We ran r2SCAN+rVV10 on the band of the twist of CH2 bonded to C and Si (mixed with the rock of CH3 bonded to C; the lower in wavenumber of 2 such; one mode per cell) at the reacting site after the step N-H* + Si(nPr)Cl3 → N-Si(nPr)Cl2* + HCl on β-Si3N4(0001) with 6.0 NH2 and 6.0 NH per nm² (1.5 nm² cell) (remark: the product may have lower forms) and found that its portion of the band attributable to the stated motion is 42 %.

When the band of the Si-Si stretch of SiH2 bonded to two Si (mixed with the Si-Si stretch of SiH3 bonded to Si; motion of the slab's own bonds; one mode per cell) at the reacting site before the step Si2H5* → SiH* + SiH4(g) (at two bonded surface atoms (Si-Si2H5 and Si-H)) on otherwise H-covered Si(110) (1.3 nm² cell) is calculated with r2SCAN+rVV10 (remark: less sure, as it couples to atoms that were held), the portion of the band attributable to the stated motion is 46 %.

We ran r2SCAN+rVV10 on the band of the antisymmetric deformation of CH3 bonded to N (mixed with the antisymmetric deformation of CH3 bonded to Si; 4 modes per cell) at the reacting site after the step SiMe3(NMe2) → SiMe3* + NMe2* on adsorbate-free (0001) surface of the α polymorph of Al2O3 (1.4 nm² cell) (remark: the product may have lower forms) and found that its portion of the band attributable to the stated motion is 74 %.

When the band of the bend of OH bonded to Si (mixed with the Si-O stretch of OH bonded to Si; one mode per cell) at the reacting site after the step O-H* + SiHCl3 → O-SiHCl2* + HCl on a-SiO2 (4.1 OH/nm²) (1.5 nm² cell) is calculated with r2SCAN+rVV10 (remark: one small patch, and a learned potential made the glass; the product may have lower forms), the portion of the band attributable to the stated motion is 45 %.

When the band of the skeletal bend at Mo bonded to five C and O (mixed with the skeletal bend at O bonded to C and Hf; skeletal bend at C bonded to Mo and O; the 3rd highest in wavenumber of 3 such; one mode per cell) at the reacting site after the step Mo(CO)6 → Mo(CO)5* + CO on OH-covered monoclinic HfO2(-111) (2.3 terminal OH nm⁻², 2.3 bridging OH nm⁻²) (1.3 nm² cell) is calculated with r2SCAN+rVV10 (remark: the product may have lower forms), the portion of the band attributable to the stated motion is 34 %.

We ran r2SCAN+rVV10 on the band of the rock of CH3 bonded to C (mixed with the rock of CH2 bonded to C and N; the 3rd highest in wavenumber of 4 such; one mode per cell) at the reacting site after the step Ge-H* + Hf(NEtMe)4 → Ge-Hf(NEtMe)3* + HNEtMe on Ge(100)-(2×1):H with one H bonded to each Ge of every dimer (1.3 nm² cell) (remark: the product may have lower forms) and found that its portion of the band attributable to the stated motion is 46 %.

We ran r2SCAN+rVV10 on the band of the rock of NH2 bonded to Al and N (mixed with the twist of NH2 bonded to Al and N; one mode per cell) at the reacting site after the step N2H4(g) → N2H3* + H* (at two bonded surface atoms (bare Al and bare N)) on clean AlN(10-10) (1.2 nm² cell) (remark: the product may have lower forms) and found that its portion of the band attributable to the stated motion is 58 %.

We ran r2SCAN+rVV10 on the band of the bend of NH bonded to C and two Cu (the highest in wavenumber of 4 such; one mode per cell) at the reacting site after the step aniline → NHPh* + H* (aniline dissociates at a bond to H) on Cu(111) (clean) (0.9 nm² cell) (remark: the product may have lower forms) and found that its portion of the band attributable to the stated motion is 60 %.

When the band of the torsion of OH2 bonded to Ga (the 2nd highest in wavenumber of 3 such; one mode per cell) on GaN(0001), with OH on three in four of the top Ga atoms and H2O on the rest (1.0 nm² cell) is calculated with r2SCAN+rVV10 (remark: the slab has an unscreened polarization field), the portion of the band attributable to the stated motion is 71 %.